DFT results

r2SCAN+D4 run on TeSCl8 (Fmm2) finished: total magnetic moment per atom = 0.00 μB/atom
r²SCAN run on Co2 O4 P1 (I-42d) finished: total magnetic moment per atom = 0.71 μB/atom
r²SCAN run on Li5 Pd1 Sb2 (Pn-3m) finished: total magnetic moment per atom = 0.00 μB/atom
HSEsol run on Al1 K1 S2 (C2/c) finished: total magnetic moment per atom = 0.00 μB/atom
r2SCAN+rVV10 run on Cs1 Mn1 O2 (Cmcm) finished: total magnetic moment per atom = 0.00 μB/atom
r²SCAN run on Al3 Be1 Sc3 Zn2 (C2/m) finished: total magnetic moment per atom = 0.00 μB/atom
r²SCAN run on Ba2 Cu1 Nb1 O6 (Fm-3m) finished: total magnetic moment per atom = 0.00 μB/atom
r²SCAN run on H1 Hf1 Lu1 O3 (P21) finished: total magnetic moment per atom = 0.00 μB/atom
r2SCAN+U run on CoMnIn2O6 (P21/c) finished: total magnetic moment per atom = 0.60 μB/atom
r²SCAN run on As1 Ce1 Rh1 (P-6m2) finished: total magnetic moment per atom = 0.00 μB/atom
r²SCAN run on ErWSi3 (P63/mmc) (remark: 4f moments left out) finished: total magnetic moment per atom = 0.00 μB/atom
GGA-PBE run on C15 HfZn2 (Fd-3m) finished: total magnetic moment per atom = 0.25 μB/atom
r²SCAN run on LiIrGe (Fdd2) finished: total magnetic moment per atom = 0.00 μB/atom
r²SCAN run on Cs2 Ni1 O2 (I4/mmm) finished: total magnetic moment per atom = 0.00 μB/atom
r2SCAN+rVV10 run on TlMgCl3 (Pnma) finished: total magnetic moment per atom = 0.00 μB/atom
r2SCAN+U run on MnPd2F6 (P-31m) finished: total magnetic moment per atom = 0.11 μB/atom